Simulation summary

crystal	case	functional	remark	E_seg vs. substitutional solute in bulk Mo (E_seg < 0: segregation favored) [eV]
Fe-doped Σ19 (116)[1-10] symmetric tilt grain boundary in bcc Mo	most stable interstitial site, one solute atom per 0.61 nm²	DFT-r2SCAN	this method missed its lab check	-0.33